Computed values

DFT (r2SCAN) predicts that ZnHf₄N₂ (Cmcm) has an absorption of a small sphere in water (400 to 700 nm) of 16 μm²/μm³ and an absorption of a small sphere in water (700 to 1350 nm) of 5.6 μm²/μm³.
DFT (r2SCAN) predicts that BiSr₂Rb₃O₆ (C2/m) has a quadrupole coupling size (Bi) of 49.5 MHz and a highest NQR line (Bi) of 8.22 MHz.